Calculated properties

MoOBr2 adsorbed on the Si-terminated Mo5Si3(110) surface
functional: detailed balance with unit sticking on r2SCAN+rVV10//rev-vdW-DF2
remark: the same calculation in rev-vdW-DF2 missed its lab check on binding energies
log10 of the rate constant for desorption in s⁻¹ at 200 °C: -26.8
log10 of the rate constant for desorption in s⁻¹ at 300 °C: -18.7
log10 of the rate constant for desorption in s⁻¹ at 400 °C: -13.1

gas-phase dissociative ionization e⁻ + GaMe(OH2) → GaMe + H2O⁺ + 2 e⁻
functional: r2SCAN-D4//ωB97X-D3(BJ)
remark: not checked against measurements
thermodynamic energy threshold E_thr at 0 K: 12.60 eV

InGaZnO4 (amorphous), In atom (bonded to 5 O; 3.28 Å from the defect) at interstitial H (charge -1; as H on metal; nearest metals Zn at 1.6 Å, In at 1.9 Å, Zn at 2.6 Å, Ga at 3.0 Å and In at 3.3 Å)
functional: HSE06 on r2SCAN geometries
remark: such values missed their lab check, which had only other elements; a learned potential made the glass; usually not the lowest form at this charge
¹¹⁵In C_Q: 289 MHz

clean m-HfO2(-111), one impact of a neutral 50 eV Ar atom, incident along the normal, aimed at a point 0.1 Å from the highest atom, which is O, on a line that passes 0.10 Å from O at the top and 1.82 Å from Hf 0.9 Å below the top, slab at 0 K, depths below the host's highest atom, negative above it
functional: r2SCAN molecular dynamics
remark: one trajectory, not a mean
nearest-neighbor distance of the projectile at t = 30.8 fs: 2.15 angstrom
nearest-neighbor distance of the projectile at t = 61.9 fs: 2.54 angstrom
nearest-neighbor distance of the projectile at t = 90.6 fs: 2.83 angstrom
nearest-neighbor distance of the projectile at t = 115.9 fs: 3.23 angstrom
nearest-neighbor distance of the projectile at t = 163.7 fs: 3.94 angstrom
nearest-neighbor distance of the projectile at t = 189.3 fs: 4.08 angstrom

Ga2O3 (amorphous), O atom (bonded to 3 Ga at 1.85 to 1.90 Å) (the lower in coupling of 2 such), defect-free, melt-quenched sample 3
functional: HSE06 on r2SCAN geometries
remark: such values missed their lab check; a learned potential made the glass
NQCC C_Q for ¹⁷O: 4.71 MHz

Br loss from SiBrCH3* to give SiCH3* and Br* on Si-terminated C49-TiSi2(021) (a axis shortest, b axis longest)
functional: harmonic transition-state theory on RPBE//rev-vdW-DF2
remark: the saddle is mainly another motion than the bond's breaking
log10 of the forward rate coefficient in s⁻¹ at 200 °C: 7.5
log10 of the forward rate coefficient in s⁻¹ at 300 °C: 8.4
log10 of the forward rate coefficient in s⁻¹ at 400 °C: 9.0
log10 kb (s⁻¹ per site, unit coverages) at 300 °C: 3.4

MgCl2(10-14), reaction Mg* + 2 Cl* + 2 THF(g) → Mg vacancy + MgCl2(THF)2(g) at a top Mg atom (originally bonded to 5 Cl), 1.56 nm² cell
functional: ωB97M-V//r2SCAN+rVV10
remark: not checked against measurements
ΔE_overall per atom removed: 0.92 eV

amorphous SiO2 with 4.1 OH/nm², reaction O-[C5H13O2Si]* + HfCl4 → O-HfCl3* + [C5H13O2Si]Cl at a full inhibitor layer of trimethoxy(propyl)silane (bound by Si(nPr)(OMe)3 + H* → SiC5H13O2* + CH4O; 2.8 per nm²), less one molecule per cell,, at a gas pressure of 10 Pa, in a 1.45 nm² simulation cell
functional: transition-state theory on ωB97M-V//r2SCAN+rVV10
remark: not checked against measurements; an unconfirmed saddle; one patch of a glass that a learned potential made; the separated products may be too high; the slab has a lower form; with estimated vibrations
lg(r_net / s⁻¹) per site, competing pathways excluded, T = 150 °C: -11.2
lg(r_net / s⁻¹) per site, competing pathways excluded, T = 250 °C: -6.9
lg(r_net / s⁻¹) per site, competing pathways excluded, T = 350 °C: -5.6

Cl/Si(100)-(2×1) with Cl-Si-Si-Cl dimers, etch step (*Si)2(*SiCl)Si• + CHF3(g) → (*Si)2(*SiCl)SiF + CHF2(g) (the dangling bond taking F from CHF3), supercell cross-section 1.18 nm²
functional: RPBE//r2SCAN+rVV10
remark: not checked against measurements
ΔE_ads prior to reaction (< 0 when bound): 0.10 eV
E_rxn (non-interacting products minus non-interacting reactants): -0.24 eV
reaction energy from separated reactants to adsorbed products: -0.13 eV
desorption energy of the gas-phase product: -0.10 eV

wurtzite ZnO alloyed with Be at 33.3% of the cation sites, fully relaxed, single Zn32Be16O48 SQS
functional: r2SCAN
remark: not checked against measurements
clamped static relative permittivity perpendicular to the c axis: 8.85
εzz (static, z ∥ c) at constant strain: 10.25

H2S adsorbate on the clean (0001) surface of ruthenium, adsorbed as the whole molecule, 0.99 per square nanometre
functional: rev-vdW-DF2
remark: at best metastable, as a reacted form is lower in r2SCAN+rVV10
d_min(S_ads-Ru_surf): 2.33 angstrom

intact In–O bond close to the interface between amorphous SiO2 and the amorphous InGaZnO4 beneath it (model 2), 0.2 Å into the amorphous SiO2 from interface 2, total charge 0, reaction: In-O + H2O → In-OH + H-O
functional: HISS
remark: one path at one site in one model; the bonds that change differ from those named; not checked against measurements
reverse activation energy: 0.56 eV

gaseous TiF2(NMe2)2⁺, doublet, cation of: bis(dimethylamido)difluorotitanium
functional: ωB97X-D3(BJ)
titanium–fluorine distance (centre to ligand): 1.751 angstrom
shortest central atom–ligand distance d(Ti–N): 1.841 angstrom
largest Ti–N separation between centre and ligand: 2.011 angstrom
∠F–Ti–F: 124 °
narrowest F–Ti–N angle: 105 °
maximum F-Ti-N angle: 111 °

an isolated pair of neutral Ge and Sn atoms, lowest electronic state found, positive if the Sn end is positive
functional: scalar-relativistic r2SCAN
dipole moment with the atoms 0.3 Å apart: -0.74 D
dipole moment with the atoms 0.35 Å apart: -1.31 D
dipole moment with the atoms 0.4 Å apart: -2.05 D
dipole moment with the atoms 0.45 Å apart: -1.77 D
dipole moment with the atoms 0.5 Å apart: -1.94 D
dipole moment with the atoms 0.6 Å apart: -1.20 D

gaseous In(OAc), name: (acetato)indium
functional: ωB97X-D3(BJ)
In Hirshfeld charge: 0.41 e
Hirshfeld charge on the acetato ligand: -0.41 e

gas-phase reaction Al(CH2CHCH2)(N(CH3)2)2 → AlH(CH2CHCH2)(N(CH3)2) + CH3NCH2
functional: r2SCAN+rVV10//PBE0-D3(BJ)
remark: the same calculation in ωB97M-V missed its lab check on main-group barriers; the saddle lies below the separated products
one-step enthalpy of activation, 298 K: 153.1 kJ mol⁻¹